First-principles data

- Si(100)-(2×1), with one Cl on each dimer atom, etch step (*Si)2(*SiCl)Si• + Cl2(g) → (*Si)2(*SiCl)SiCl + Cl(g) (the dangling bond taking Cl from Cl2), 1.18 nm² cell: r2SCAN+rVV10 (remark: this method missed its lab check on barriers; a higher saddle may lie on the way; a state is metallic, and so sensitive to the k-mesh; semilocal DFT tends to lower or remove radicals' barriers; the by-product is still bonded) reverse activation barrier with respect to the adsorbed final state 2.57 eV, overall activation barrier including desorption (largest uphill energy difference from any state to a later one) 1.06 eV
- beta-Ga2O3 [C2/m], Mg on Ga's site next to a vacancy of Ga, on the Ga site with 4 O neighbours at a mean 1.84 Å and the Ga site with 6 O neighbours at a mean 2.00 Å, net spin 1 μB at charge +1 and 2 μB at charge 0, in a metastable form at charge +1 and 0: DFT-r2SCAN (remark: the same atoms are lower as another defect; may be a broken-symmetry spin state; one charge is never the lowest (negative U); the pair isn't bound at some charges; the carrier changes its orbital on the way; such barriers missed their lab check, and real ones can be far lower) classical electron capture barrier at charge +1 from the configuration coordinate diagram 0.97 eV
- TaN(001)/a-Al2O3/TaN(001) stack, O atom (bonded to 3 Al at 1.81 to 1.99 Å and 1 Ta at 2.19 Å; 2.0 Å into the amorphous Al2O3 from the electrode's outer plane) in a stack: LAK ΔSCF on r2SCAN geometries (remark: atoms' shifts narrowly missed their lab check; one small model of the interface; the stack has a lower, rebuilt form; the shift's zero is unsure by a few tenths of an eV) O 1s XPS chemical shift referenced to the average binding energy of amorphous Al2O3 sites 3 to 5.5 Å from the metal -0.44 eV
- monoclinic ZrO2 [P21/c], Al on Zr's site next to Hf on Zr's site, charge 0, spin 1/2, about C1 symmetry, nucleus: O with 3 Zr at 2.03 to 2.18 Å, 2.97 Å from the atom with the most spin: DFT-HSE06 (remark: a lower, rearranged state exists) Np↑ − Np↓ in the atom's PAW sphere 0.018 electrons
- HZO (HfZrO4) [Pc], C_O-F_O associate, polar orthorhombic phase, Hf and Zr in alternate (001) planes, charge -2, spin 1/2, on the O site with 1 Hf and 2 Zr at a mean 2.11 Å and the O site with 2 Hf and 2 Zr at a mean 2.19 Å, about C1 symmetry, nucleus: O with 2 Hf at 2.13 to 2.18 Å and 2 Zr at 2.14 to 2.18 Å, 2.18 Å from the atom with the most spin: DFT-HSE06 ¹⁷O Fermi contact term -2.12 MHz, axial component of the ¹⁷O hyperfine tensor, (A∥ − A_iso)/2 -6.71 MHz, nuclear quadrupole coupling constant of ¹⁷O -0.84 MHz, asymmetry parameter of the electric-field-gradient (EFG) tensor 0.69, net unpaired spin inside the atomic Voronoi polyhedron 0.082 electrons, Np↑ − Np↓ in the atom's PAW sphere 0.020 electrons
- HF attack, with H3O⁺, on the Si-Si bond of SiF2-Si in water, at an edge site of a ten-atom Si cluster capped with H that models a Si(100) surface, 3 further explicit waters, etchant at 1 mol/L, its parts already together, associative path: r2SCAN-D4/SMD//B3LYP-D4 (remark: this method missed its lab check; B3LYP-D4 and ωB97M-V disagree, so the saddle may be misplaced) largest free energy barrier at 25 °C measured from the reactants or any preceding minimum 99.4 kJ mol⁻¹, log10 of the Eyring rate constant per bond (s⁻¹) at 25 °C and 1 M preassociated etchant -4.6
- tantalum nitride (TaN) [P-6m2], freestanding 1.34-nm-diameter nanowire oriented along the [0001] direction, 38 atoms per repeat, as Ta19N19, 300 K, current along the wire, by projection on atomic spheres: DFT-r2SCAN (remark: a lower magnetic state may have been missed; magnetic here, unlike the bulk, perhaps spuriously) fraction of the ballistic conductance carried by undercoordinated atoms 68.0 %
- amorphous In-Zn oxide (In:Zn = 1:3), Zn atom (bonded to 4 O; 2.84 Å from the defect) at interstitial H (charge -1; as a hydroxyl; nearest metals In at 2.5 Å, Zn at 2.5 Å, Zn at 2.6 Å, Zn at 2.6 Å and Zn at 2.7 Å): DFT-r2SCAN (remark: not checked against measurements; a learned potential made the glass; it may ionize in a larger cell; metals trap two of the electrons, and in HSE06 such forms are almost never as stable as charge +1; includes a lasting rearrangement of the glass; without the cell's charged background, about 0.2 eV higher per unit of positive charge; with the core hole its sign may differ) Zn 1s BE shift (initial state only) vs. mean Zn BE of the defect-free film -0.32 eV, initial-state chemical shift of the Zn 1s XPS binding energy from the same atom's defect-free value 0.00 eV
- hydroxylated monoclinic HfO2(-111), with 2.3 terminal OH and 2.3 bridging OH per nm², band of the Hf-F stretch of F bonded to Hf and Mo (one mode per cell) at the reacting site after the step O-MoF5* + H2O → O-MoF4(OH)* + HF (earlier: MoF6 binds at O-H and loses F as HF), 1.3 nm² cell: r2SCAN+rVV10 (remark: other bonds also changed, which the equation doesn't show; the product may have lower forms) mean length of the bonds involved in the stretch 2.134 Å, axial component of the bond's Cartesian interatomic force constant 6.0 eV/Å²
- bare Au(111), ordered monolayer of the phosphonic acid C12H11O3P (R-PO(OH)2 → RPO3H* + ½ H2, R = biphenyl-4-yl): BEEF-vdW on rev-vdW-DF2 geometries (remark: not checked against measurements; without the herringbone reconstruction; a small difference, which magnifies errors) ΔE_rxn per additional molecule for a coverage change from 3.43 to 3.92 nm⁻² (exothermic if negative) 0.2 eV, ΔE_rxn per additional molecule for a coverage change from 3.92 to 4.58 nm⁻² (exothermic if negative) -0.5 eV
- Si2N2O [Cmc21], interstitial Cl, in the lowest form on its migration path: DFT-r2SCAN (remark: not checked against measurements) lowest eigenvalue of the elastic dipole tensor in charge state +1, with the Fermi level at the VBM (positive for lattice expansion) 3.4 eV, middle of the three eigenvalues of the elastic dipole P, charge state q = +1, Fermi level pinned at the VBM, P > 0 for expansion 5.9 eV, P_max(q = +1, EF = E_VBM), largest eigenvalue of the elastic dipole tensor (positive = expansion) 6.9 eV
- pristine In0.5Ga0.5As(110) surface, etch step (*As)2(*Br)2InBr → the surface without it + InBr3(g) (InBr3 leaving; once the site has reacted with 3 Br2), 1.46 nm² cell: rev-vdW-DF2//r2SCAN+rVV10 (remark: not checked against measurements; the alloy is an ordered stand-in; the products lie above the transition state; the saddle covers only part of the step) activation energy 0.63 eV, maximum energy climb along the path through desorption, from any state to a later one 1.11 eV
- SiH(NMe2)3 adsorbed on GaN(0001), with OH on three in four of the top Ga atoms and H2O on the rest, coverage 0.95 per nm², intact: r2SCAN+rVV10 (remark: the slab has an unscreened polarization field; the surface is metastable, as it has a lower form) d_min(H···N) for O-H···N hydrogen bonds donated by the surface 2.31 Å, maximum change in C–H bond length upon adsorption -0.011 Å
- reaction RuO(cymene)* → RuO* + cymene* on Ru(10-11), cymene: p-cymene: RPBE//rev-vdW-DF2 (remark: this method puts whole depositions too far uphill; an adsorbate's ring lies on the surface, and has nearly left its metal) surface reaction energy ΔE, each adsorbate in its own cell -0.46 eV
- NbN [Fm-3m], under a constant hydrostatic pressure of 8 GPa, in tension along [111], other stresses relaxed, stress and strain counted from the hydrostatic state: DFT-PBEsol (remark: in r2SCAN the structure is unstable, or nearly so, even before it's strained) true stress in tension at 12.5% strain 22.4 GPa, true stress in tension at 15% strain 27.6 GPa, true stress in tension at 17.5% strain 34.9 GPa, true stress in tension at 20% strain 43.0 GPa, true stress in tension at 22.5% strain 51.6 GPa, true stress in tension at 25% strain 60.4 GPa
- vacant O site near the interface of the Hf0.5Zr0.5O2/SiO2 stack on the (001) face of Si, 1.0 Å into the amorphous SiO2 from interface 4, the lower (001) face of Si against SiO2, at a site bonded to 2 Si: DFT-HSE06 (remark: one site in one model) total spin moment in charge state 0 0.00 μ_B, minimum silicon–silicon separation across the vacancy in the 0 charge state 2.43 Å
- SiH2* → SiH* + H* on Co/Si-terminated CoSi2(110): optB88-vdW//rev-vdW-DF2 (remark: the same calculation in rev-vdW-DF2 missed its lab check; the saddle has no imaginary mode on a rigid slab) forward activation barrier from the adsorbed reactant 0.09 eV
- NH2/NH-terminated β-Si3N4(0001) (6.0 NH2 nm⁻², 6.0 NH nm⁻²), band of the rock of CH3 bonded to N (the 2nd highest in wavenumber of 3 such; one mode per cell) at the reacting site after the step N-H* + Mo(NtBu)2(NMe2)2 → N-Mo(NtBu)2(NMe2)* + HNMe2, 1.5 nm² cell: DFT-PBEsol (remark: not checked against measurements; the product may have lower forms) absolute IR intensity A per cell (E-field perpendicular to the surface) 0.3 km/mol
- pristine molybdenum (110) substrate, Cl atom (in Cl3OW; bonded to W, and to 3 Mo of the surface) of reacted WOCl4 (split into Cl3OW (on Mo) and Cl (on Mo)), coverage 0.89 per nm²: PBEsol ΔSCF on r2SCAN+rVV10 geometries (remark: its lab check passed, but had no case like this; other products may be lower) Cl 2p3/2 BE (vs. EF, one-point calibration to experiment) 199.69 eV
- α-cristobalite SiO2(101) with 4.9 Q3 silanols (single Si-OH) per nm², reaction O-InEt2* + O3 → O-InEt(OOOEt)* (oxidant's insertion; following O-H* + InEt3 → O-InEt2* + C2H6; the grafted In is bonded to one O and one OH of the surface), 1.63 nm² cell: RPBE//r2SCAN+rVV10 (remark: not checked against measurements; its electronic state is in doubt; one determinant describes ozone poorly) relative energy of the transition state (zero = separated reactants) -0.26 eV, ΔE‡_rev 1.95 eV
- interstitially incorporated Zr in amorphous Si3N4, charge +3, Fermi level at mid-gap, mean over cells' lowest sites: DD-PBE0 on r2SCAN geometries (remark: not checked against measurements; a learned potential made the glass; the guest binds to a flaw of the glass in some cells) solution energy with a gas-phase Zr atom as reference -4.65 eV
- 4H-silicon carbide [P63mc], Be_Si-N_C associate, 4H polytype, charge 0, spin 1/2, on the hexagonal site of C and the hexagonal site of Si, about Cs symmetry, nucleus: C with 1 Be at 1.81 Å and 3 Si at 1.85 to 1.87 Å, 3.17 Å from the atom with the most spin, mean of 2 alike: DFT-HSE06 smallest-magnitude principal component of the carbon-13 HFC tensor 6.82 MHz, ¹³C hyperfine principal value A2 (intermediate in magnitude) 7.17 MHz, largest-magnitude principal component of the carbon-13 HFC tensor 27.1 MHz, core-polarization correction to the ¹³C Fermi-contact hyperfine coupling -7.22 MHz
- bare Ir(111), surface Ir atom (bonded to 9 Ir, and to C of the adsorbate; 0.1 Å above the adsorbate-free surface's top heavy atom) beside the adsorbed product of the step AlMe2(OiPr) → AlMe(OiPr)* + Me*, coverage 0.98 per nm²: r2SCAN+rVV10 (remark: the product may have lower forms) shortest Ir–Ir bond length 2.70 Å, longest Ir–Ir bond length 2.78 Å, r(Ir_surf–C_ads) 2.11 Å
- gaseous BMe2(OPh)⁺, doublet, cation of: dimethyl(phenoxy)borane: ωB97X-D3(BJ) centre-to-ligand B–C distance 1.549 Å, B-O internuclear distance 1.451 Å, C-B-C bond angle 128 °, smallest angle subtended at boron by its carbon and oxygen neighbours 114 °, maximum C-B-O angle 117 °
- corundum (alumina), Hg_Al center, net spin 1 μB at charge -2 and 0 μB at charge -3: DD-r2SCAN (remark: such barriers missed their lab check, and real ones can be far lower) classical electron capture barrier at charge -2 from the configuration coordinate diagram 0.00 eV, Marcus barrier for conduction-band electron capture by the -2 charge state 0.00 eV
- carbon (C) [Fd-3m], W_C center, charge -1, spin 1/2, about D2d symmetry, nucleus: C with 4 C at 1.52 to 1.55 Å, 3.93 Å from the atom with the most spin, mean of 4 alike: r2SCAN on HSE06 geometries (remark: in a test radical the isotropic part was over 25% off the all-electron value) isotropic HFCC for ¹³C 4.43 MHz, anisotropic ¹³C HFC A_aniso (A∥ = A_iso + 2A_aniso) 0.82 MHz
- niobium (Nb), diffusion of the Sn_Nb-V_Nb complex, path: the lowest for long-range travel: DFT-r2SCAN (remark: an unconfirmed saddle) barrier height for migration 0.71 eV
- uncovered β-Mo2N (001) surface, ordered monolayer of the carboxylic acid C9H18O2 (R-COOH → RCOO* + ½ H2, R = octyl), 5.54 molecules per nm², 1 per cell: BEEF-vdW on rev-vdW-DF2 geometries (remark: not checked against measurements; r2SCAN+rVV10's magnetism here may be an artefact; the uncoated surface has a lower, rebuilt form) ΔE_rxn per molecule (vs uncoated surface + gas, negative if favourable) -2.46 eV
- clean NiSi(010) (Pnma setting, b the shortest axis), Co atom (bonded to H and 6 C, and to 2 Si of the surface) of intact adsorbed CoCp2, coverage 0.89 per nm²: r2SCAN ΔSCF on r2SCAN+rVV10 geometries (remark: not checked against measurements; the thin slab distorts; the surface is metastable, as it has a lower form; partly dissociated, with a bond stretched by over 18%; a bond of the surface opens; less sure for a transition metal in a compound) core-level Co 2p3/2 binding-energy shift (relative to Co bonded to 7 C in gaseous CoCp(CO)2, after adding the adsorbate-free surface's work function) -3.07 eV, initial-state part of the Co 2p3/2 shift (relative to Co bonded to 7 C in gaseous CoCp(CO)2, after adding the adsorbate-free surface's work function) 0.13 eV, final-state (screening) part of the Co 2p3/2 shift (relative to Co bonded to 7 C in gaseous CoCp(CO)2, after adding the adsorbate-free surface's work function) -3.20 eV
- reaction H2* + Cl* → HCl* + H* on Al-terminated Al3Ta(110) precovered with 8.6 Cl per nm², 1.4 nm² cell: RPBE//rev-vdW-DF2 (remark: the surface itself rearranges; an adsorbed state may be short-lived; the layer has a lower arrangement that the search missed; may include a further rebuilding of the surface) E_act vs. separately adsorbed reactants 1.96 eV
- glassy In2O3, nearest metal to an H on metal at an O vacancy holding one H (charge -1; with two electrons trapped on metals): DFT-r2SCAN (remark: such values missed their lab check, which had only other elements; a learned potential made the glass; most sites may ionize in a larger cell; some sites aren't minima in HSE06; some sites include a lasting rearrangement of the glass; most sites are probably less stable than at charge +1) mean absolute nuclear quadrupole coupling constant C_Q of indium-115 across 9 sites where that atom is indium 286 MHz, lower end of the range of ¹¹⁵In C_Q magnitudes at 9 indium sites 139 MHz, ¹¹⁵In C_Q magnitude (max. of 9 In sites) 442 MHz, 1σ dispersion in the magnitude of C_Q (e²qQ/h) for ¹¹⁵In over 9 indium sites 99 MHz, mean abs(C_Q) of ¹¹⁵In over 4 sites coordinated by 4 O and 1 H 309 MHz, mean abs(C_Q) of ¹¹⁵In over 4 sites coordinated by 5 O and 1 H 283 MHz
- Si vacancy (V_Si) near the SiO2/4H-SiC(1-100) interface, 5.5 Å into the 4H-SiC from interface 1, at a site bonded to 4 C: DFT-HSE06 (remark: one site in one model; this method missed its lab check) thermodynamic transition level ε(-2/-3) relative to the valence band maximum of amorphous SiO2 5.08 eV, (-2/-3) charge transition level below the CBM of amorphous SiO2 2.40 eV